DFT results

Q: What does vdW-DF3-opt2 give for trigonal C2 Hf1 N1 Ti2 (No. 156)?
A: The energy of formation is -1.3 eV/atom.

Task: estimate the optB86b-vdW result for Mg2CoCu3 (R-3m).
Answer: energy of formation 0.0 eV/atom

Q: What does DFT (PBEsol) give for monoclinic As3 Cs4 P1 Si2 (No. 8)?
A: The energy of formation is -0.5 eV/atom.

Q: What does hybrid DFT (HSE06) give for tetragonal In1 Rh2 Ta2 (No. 139)?
A: The energy of formation is -0.6 eV/atom.

Q: What does TPSS give for trigonal As1 In4 P2 Sb1 (No. 156)?
A: The energy of formation is -0.1 eV/atom.

Task: estimate the hybrid DFT (HSE06) result for tetragonal La1 Sb1 Zn2 (No. 123).
Answer: energy of formation -0.5 eV/atom

Task: estimate the DFT (r2SCAN) result for trigonal S5 Se1 Sn6 (No. 164).
Answer: energy of formation -0.4 eV/atom

Q: What does hybrid DFT (HSE06) give for tetragonal La2 Ni1 Pd1 (No. 123) (remark: doubtful: it includes the strain energy of another functional's geometry)?
A: The energy of formation is -0.5 eV/atom.